Computed values

Calculations on Mn4Al3Sn (P4/nmm) with r²SCAN yield a V/N of 16.0 Å³/atom.